First-principles data

The (10-11) surface of carbon in R-3 (H-passivated thin film, t = 10.2 Å) was studied in r2SCAN, where its γ (relative to bulk and molecular H2) equals -1.680 J/m^2.
The (11-20) surface of lonsdaleite germanium (H-passivated thin film, t = 8.0 Å) was studied in PBE (remark: doubtful: it includes the strain energy of another functional's geometry), where its γ (relative to bulk and molecular H2) equals 0.235 J/m^2.
Within rSCAN, the (11-20) surface of SiGe in R-3m (H-passivated thin film, t = 5.9 Å) (remark: doubtful: it includes the strain energy of another functional's geometry) is found to have a γ (relative to bulk and molecular H2) of 0.203 J/m^2.
The (100) surface of Ge3Si in P-4m2 (H-passivated thin film, t = 5.9 Å) was studied in PBEsol, where its γ (relative to bulk and molecular H2) equals 0.310 J/m^2.
The (110) surface of 3C-silicon carbide (H-passivated thin film, t = 15.4 Å) was studied in PBE, where its γ (relative to bulk and molecular H2) equals -0.176 J/m^2.
The (11-20) surface of SnGe in R-3m (H-passivated thin film, t = 6.5 Å) was studied in PBEsol, where its γ (relative to bulk and molecular H2) equals 0.303 J/m^2.
Within PBE, the (001) surface of silicon (H-passivated thin film, t = 4.1 Å) (remark: doubtful: it includes the strain energy of another functional's geometry) is found to have a γ (relative to bulk and molecular H2) of 0.493 J/m^2.
Within r2SCAN, the (100) surface of SnSi3 in Pmn2_1 (H-passivated thin film, t = 6.0 Å) is found to have a γ (relative to bulk and molecular H2) of 0.176 J/m^2.
The (0001) surface of hexagonal diamond tin in P6_3/mmc (H-passivated thin film, t = 15.2 Å) was studied in PBEsol, where its γ (relative to bulk and molecular H2) equals 0.385 J/m^2.